Calculated properties

* non-crystalline La2O3, reaction La-O + H2 → La-H + H-O of one molecule with one La-O bond, single site chosen for a low-energy TS and product: bond length 2.39 Å, La under attack bound to 6 O, departing O bound to 3 La with angles of 105° and 106° to that bond: r2SCAN+rVV10 (remark: a learned potential made the glass; the attacked bond doesn't fully break) ZPE correction to the barrier measured from the separated reactants (free gas and empty glass) 0.10 eV